Simulation summary

PBE0-D3(BJ)//ωB97X-D3(BJ) run on the gas-phase abstraction Ti(N(CH3)2)2Cl2 + H → Ti(CH3NCH2)(N(CH3)2)Cl2 + H2 (remark: the same calculation in ωB97M-V missed its lab check on activation energies) finished: enthalpic barrier at 298 K from infinitely separated reactants along the doublet reaction path = 1.6 kJ/mol